Computed values

- HfZrN$_{2}$ (space group P4/mmm, #123), $\mathrm{C_{N}}$ (next to 2 Hf and 4 Zr), substitution level 1/16: PBEsol lattice constant a 3.203 Å, lattice constant c 4.530 Å, mean distance from the doped site to its 6 nearest neighbours 2.253 Å, change in volume per atom 0.496 %
- C15b Laves phase CaMgNi$_{4}$: PBEsol lattice constant a 6.906 Å
- YTaO$_{4}$ (yttrium orthotantalate) (space group C2/m, #12), $\mathrm{Hf_{Ta}}$, doped with 25% hafnium: PBE lattice constant a 13.63 Å, lattice constant b 4.036 Å, lattice constant c 7.167 Å, mean distance from the doped site to its 6 nearest neighbours 2.089 Å, change in volume per atom 1.476 %
- Lu4Sb3P (space group Pm-3m): PBEsol lattice constant a 5.877 Å